Calculated properties

the reaction cyclo[C(CH2CH3)CH(O)CHCHCH]* + O* → cyclo[C(CHCH3)CH(O)CHCHCH]* + OH* on Rh(100) was studied in optB88-vdW//rev-vdW-DF2 (remark: not checked against measurements), where its ΔE_rxn (species adsorbed separately) equals -0.15 eV. Within HSE06 ΔSCF on r2SCAN+rVV10 geometries, a surface Ti atom (bonded to 5 O, and to S of the adsorbate; 2.6 Å below the adsorbate-free surface's top heavy atom) beside intact adsorbed EtSH on chlorinated rutile TiO2(110), with 2.6 terminal Cl and 2.6 bridging Cl per nm² (adsorption density 0.87 nm⁻²) (remark: its lab check passed, but had no case like this; its calibration, in a metal, may not carry over; less sure, as electrons probably drifted into a level that the hole pulls down; less sure for a transition metal in a compound) is found to have a Ti 2p3/2 binding energy (referenced to the vacuum level of the adsorbate-free surface, calibrated to one measured line) of 464.52 eV. Within r2SCAN on r2SCAN+rVV10 geometries, an N atom (bonded to 2 C and Ta) of intact adsorbed Ta(NtBu)(NEt2)3 on bare (001) surface of C54-TiSi2 (adsorption density 0.64 nm⁻²) (remark: the thin slab distorts; the surface is metastable, as it has a lower form; partly dissociated, with a bond stretched by over 18%; at best metastable, as a reacted form is lower; a bond of the surface opens; a charge-transfer final state, so the main line may lie higher) is found to have a net Bader charge of the core-ionized nitrogen atom, core-hole charge included of -1.16 e and a change in adsorbate Bader electron population from the ground state to the core-hole state (overestimates electron transfer) of 0.75. An O atom (bonded to 3 In and 1 Ga; 3.38 Å from the defect) at interstitial H (charge -1; as a hydroxyl; nearest metals In at 2.1 Å, In at 2.4 Å, In at 2.4 Å, In at 2.7 Å and In at 2.8 Å) in a-InGaO (In:Ga = 2:1) was studied in r2SCAN (remark: not checked against measurements; a learned potential made the glass; the structure isn't a minimum in HSE06; it may ionize in a larger cell; metals trap two of the electrons, and in HSE06 such forms are almost never as stable as charge +1; without the cell's charged background, about 0.2 eV higher per unit of positive charge; with the core hole its sign may differ), where its O 1s XPS binding energy shift (initial-state approximation) referenced to the mean of all O sites in the defect-free film equals 0.32 eV and its initial-state O 1s core-level shift (CLS) from the same atom's binding energy in the pristine structure equals -0.02 eV. an O monovacancy close to the am-Al2O3/beta-Ga2O3(-201) heterointerface (0.8 Å into the β-Ga2O3 from interface 2, total charge +1, reaction: H in the O vacancy → the vacancy + H on a nearby anion) was studied in r2SCAN + harmonic transition-state theory (remark: one path at one site in one model; only H's modes are counted; no tunnelling; not checked against measurements), where its forward H/D kinetic isotope effect at 125 °C equals 1.6, its forward H/D kinetic isotope effect at 400 °C equals 1.5, its kinetic isotope effect on the reverse rate constant, k_H/k_D, at 125 °C equals 4.1 and its kinetic isotope effect on the reverse rate constant, k_H/k_D, at 400 °C equals 2.5. Within ωB97M-V//r2SCAN+rVV10, the reaction N2H4(g) → N2H3* + H* (dissociative adsorption; N2H3 goes to the Ga atom and H to the N atom) at two top atoms that face each other across a trough (bare Ga and bare N) on clean (10-10)-oriented GaN surface (periodic surface cell, 1.32 nm²) (remark: not checked against measurements) is found to have a reactant adsorption energy (negative if bound) of -2.11 eV and a product energy referenced to the separated reactants of -2.66 eV. Within r2SCAN+rVV10, the reaction Si-Si + H2 → Si-H + H-Si of one molecule with one Si-Si bond in amorphous Si40O70 (SiOₓ, x = 1.75) (at one 2.37 Å bond picked for a low transition state and for a low product, with the attacked Si bonded to 3 O and 1 Si, and the leaving Si to 3 O and 1 Si at angles of 107°, 110° and 112° to the bond, in the product) (remark: the glass is a bond-switching model) is found to have an atoms-in-molecules (AIM) charge on the Si undergoing attack of 3.13 e, a Bader effective charge of the departing Si atom of 3.13 e, a Bader charge q of the attacking H from the incoming molecule of -0.67 e and a q_Bader(transferred H) of -0.68 e. A Zn atom (bonded to 4 O; 3.23 Å from the defect) at an O vacancy with one H 2.6 Å away (charge -1; as H on metal; the missing O was bonded to 3 In; the metals nearest to the vacant site are In at 1.5 Å, In at 2.0 Å, In at 2.3 Å, Ga at 3.1 Å and Zn at 3.2 Å) in amorphous 2:3:1 indium-gallium-zinc oxide was studied in r2SCAN (remark: such values missed their lab check; a learned potential made the glass; metals trap two of the electrons, and in HSE06 such forms are almost never as stable as charge +1), where its zinc-67 quadrupolar coupling C_Q equals 26.6 MHz and its asymmetry η_Q of the quadrupole coupling tensor equals 0.75. The reaction OMe* → H2C=O* + H* (ligand's decomposition on a metal; following MeOH → OMe* + H) on bare Pt(111) facet (periodic surface cell, 1.07 nm²) was studied in r2SCAN+rVV10 (remark: not checked against measurements; its electronic state is in doubt), where its Δ_rE equals -0.08 eV and its reaction energy for forming the product at the most favourable site found equals -0.41 eV. monolayer SnSe2 on a polar monolayer of CuBiP2Se6 (√3×√3 on 1×1 cells, rotated by 30°, the polar layer strained to fit, the polar layer's dipole away from SnSe2, which lies on its side without the Cu) was studied in rev-vdW-DF2 (remark: not checked against measurements), where its valence-band maximum (VBM) vs. vacuum above the slab equals -6.141 eV and its CBM vs. vacuum (top surface) equals -5.386 eV. Within RPBE//rev-vdW-DF2, the reaction H2* + Br* → HBr* + H* on Sc/Si-terminated ScSi(010) (axes c < a < b) (remark: probably too high; no saddle, and the path may rise further) is found to have a barrier along the proposed path, relative to the separately adsorbed reactants of 2.11 eV. the aqueous reaction in which ClO⁻ oxidizes the silicon–silicon bond of SiF2-Si on an edge of the hydrogen-capped ten-silicon cage representing the silicon (100) face (pathway other than the lowest located, oxidation via two or more elementary steps, 3 additional waters treated explicitly, 1 molar etchant) was studied in r2SCAN-D4/SMD//B3LYP-D4 (remark: this method missed its lab check; rough, as a constrained structure stands in for a saddle; only the oxidant's O transfer was searched, and its Cl transfer may be much faster), where its overall free-energy barrier ΔG‡ (25 °C, largest climb from the reactants or any earlier minimum) equals 38.4 kJ mol⁻¹.